Calculated properties

clean Pt(111) surface, Cl atom (in Cl4W; bonded to W, and to Pt of the surface) of the adsorbed product of the step WCl5 → WCl4* + Cl*, coverage 0.94 per nm² | r²SCAN ΔSCF on r²SCAN+rVV10 geometries (remark: not checked against measurements; the program warned about the relaxation's electronic state; the product may have lower forms) | Cl 2p3/2 binding energy shift relative to Cl bonded to H in gas-phase HCl (work function of the adsorbate-free surface added) -3.84 eV | Cl 2p3/2 BE shift, initial-state part (adsorbate-free surface WF added, reference: Cl bonded to H in gas-phase HCl) 0.72 eV | Cl 2p3/2 BE shift due to final-state effects, referenced to Cl bound to H in HCl vapor (WF of the adsorbate-free surface added to the BE) -4.56 eV
pre-reaction complex of the gas-phase ligand exchange TaHCl₄ + AlH₃ → TaH₂Cl₃ + AlH₂Cl, singlet | PBE0-D3(BJ)//ωB97X-D3(BJ) (remark: not checked against measurements) | ΔH_298 with respect to the isolated reactants -124.8 kJ/mol
amorphous gallium-zinc oxide (2:1 Ga:Zn), O atom (bonded to 2 Ga and 1 Zn; 3.71 Å from the defect) at interstitial H (charge +1; as a hydroxyl; nearest metals Ga at 2.4 Å, Zn at 2.5 Å, Zn at 2.6 Å, Ga at 2.8 Å and Ga at 3.1 Å) | HSE06 on r²SCAN geometries (remark: such values missed their lab check; a learned potential made the glass) | ¹⁷O quadrupole coupling C_Q (eQV_zz/h) 5.59 MHz
an adatom of Pd on free-standing monolayer 1T-SnSe2 | rev-vdW-DF2 (remark: depends on the cell's size; the adatom has sunk in, nearly as a split interstitial; such values missed their lab check) | charge-state transition level (2+/+) referenced to the VBM -0.56 eV | charge-state transition level (2+/+) under the CBM 1.27 eV | ε(+2/+1) vs. vacuum -6.73 eV
initially clean ZrN(100) after adsorption of 2.4 H atoms per nm², removal of one surface atom as ZrH(g), 0.84 nm² cell | r²SCAN+rVV10 (remark: not checked against measurements; an upper bound) | ΔE_removal at the most favorable site found, with any ligands drawn from the surface 8.50 eV
bare RuAl(110) surface, ordered monolayer of the sulfonic acid C8H18O3S (R-SO3H → RSO3* + ½ H2, R = octyl) | optB88-vdW on rev-vdW-DF2 geometries (remark: this kind of calculation missed its lab check; r2SCAN+rVV10's magnetism here may be an artefact) | most favorable packing density by energy per molecule (3.19 or 3.99) 3.99 molecules/nm²
BN (boron nitride) (F4̄3m), substitutional vanadium impurity at the boron site, charge 0, spin 1, about Td symmetry, nucleus: B with 4 N at 1.56 Å, 3.61 Å from the atom with the most spin, mean of 6 alike | HSE (remark: in a test radical the isotropic part was over 25% off the all-electron value) | A(¹¹B) principal value (smallest in magnitude) -0.45 MHz | ¹¹B principal hyperfine component A2 (intermediate in magnitude) -0.46 MHz | ¹¹B principal hyperfine component Azz (largest in magnitude) 1.26 MHz | core-polarization contribution to the ¹¹B isotropic hyperfine coupling constant 0.01 MHz
alpha-aluminum oxide (R3̄c), substitutional germanium impurity at the aluminum site adjacent to a substitutional calcium impurity at the aluminum site, in its lowest form at each charge | r²SCAN (remark: not checked against measurements) | minimum principal component of the elastic dipole tensor for q = 0 (positive = expansive) 14.8 eV | median of the three elastic dipole tensor eigenvalues for the defect with charge 0 (positive when the crystal tends to expand) 24.1 eV | largest principal value of the elastic dipole tensor in charge state 0 (positive for lattice expansion) 24.1 eV
rutile titania (P4₂/mnm), substitutional platinum impurity at the titanium site, charge +2, spin 1, about C1 symmetry, nucleus: O with 1 Pt at 1.96 Å and 2 Ti at 1.97 to 1.99 Å, 2.52 Å from the atom with the most spin, mean of 2 alike | HSE | oxygen-17 hyperfine interaction tensor eigenvalue closest to zero 2.97 MHz | intermediate-magnitude principal value of the ¹⁷O hyperfine tensor 5.57 MHz | principal component of A(¹⁷O) with the largest absolute value -13.1 MHz | core correction A1c to the ¹⁷O Fermi-contact hyperfine coupling 3.87 MHz
amorphous indium-gallium oxide (2:1 In:Ga), O atom (bonded to 3 In at 2.05 to 2.13 Å), defect-free, quenched sample 4 | r²SCAN with semicore states (remark: such values missed their lab check; a learned potential made the glass) | ¹⁷O quadrupole coupling C_Q (eQV_zz/h) 4.97 MHz
zinc-blende indium(III) phosphide (F4̄3m), substitutional chromium impurity at the indium site, neutral, 3 unpaired electrons, 1e20 defects/cm³ | PBEsol (partly with r²SCAN force constants) + T-matrix and Boltzmann transport (remark: the same calculation in r2SCAN missed its lab check; leaves out scattering by the defect's spin or reorientation; rough, as its electronic state depends on the k-points; sensitive to a small gap between the defect's levels) | decrease in the lattice contribution to the thermal conductivity at 300 K 78 % | increase in inverse thermal conductivity at 300 K 69 m K/kW
surface step HI_ads → H_ads + I_ads on tetragonal WSi₂(112) (Si-terminated) with 6.4 I per nm² preadsorbed, 1.24 nm² cell | harmonic transition-state theory on r²SCAN+rVV10//rev-vdW-DF2 (remark: the same calculation in rev-vdW-DF2 missed its lab check on clean surfaces' barriers; the surface itself rearranges) | 200 °C forward rate constant, log10(k/s⁻¹) 6.1 | 300 °C forward rate constant, log10(k/s⁻¹) 7.2 | 400 °C forward rate constant, log10(k/s⁻¹) 7.9 | log10(k_rev/s⁻¹) at 300 °C, per site at unit coverages -0.5 | log10(reaction probability per collision from the gas) at 300 °C, site blocking by the layer ignored -5.0